CsMnF6 (R-3m) was studied in r2SCAN (remark: doubtful), where its volume equals 17.0 Å³/atom.

Within RPA@r²SCAN, AlCuSSe (C2/m) is found to have a formation energy of -0.84 eV/atom.

Within PBEsol, Ti7CoCu8 (Pmm2) is found to have a volume of 13.4 Å³/atom.

ZrPt2S6 (C2/m) was studied in r²SCAN+D3(BJ), where its hole mass (harmonic mean over directions) equals 1.870 m_e.

Cd<sub>2</sub>Zn<sub>6</sub>S<sub>5</sub>Te<sub>3</sub> (P3m1) was studied in PET-MAD-S 1.6 (machine-learned potential), where its formation energy equals -0.74 eV/atom.

Mn4Pt5Ni (P4/mmm) (at 1.5 GPa) was studied in r2SCAN, where its volume equals 14.5 Å³/atom.

CoSb2MnO6 (C2/c) was studied in PBE+U, where its largest spin moment on one atom equals 3.260 μB.

Within HSE06, SiGe (P-3m1) is found to have a lowest optical phonon at the zone centre (negative if imaginary) of 67.11 cm⁻¹.

Rb<sub>2</sub>AsGeH (P2<sub>1</sub>/m) was studied in HSE06, where its calculated smallest direct gap equals 0.942 eV.

Au<sub>6</sub>Cu<sub>2</sub>Zn (Fmmm) was studied in PET-OMat-S (machine-learned potential), where its volume equals 16.2 Å³/atom.

Zr<sub>2</sub>Co<sub>2</sub>Sn (P4/mbm) was studied in MACE-MPA-0 (machine-learned potential), where its shear modulus (Hill average) equals 48.38 GPa, its Young's modulus (Hill average) equals 129.8 GPa, its elastic constant C11 equals 192.6 GPa, its elastic constant C12 equals 114.0 GPa, its elastic constant C13 equals 111.4 GPa and its elastic constant C33 equals 170.4 GPa.

CaOsFeP<sub>2</sub> (I-4m2) was studied in MACE-MPA-0 (machine-learned potential), where its formation energy equals -0.72 eV/atom.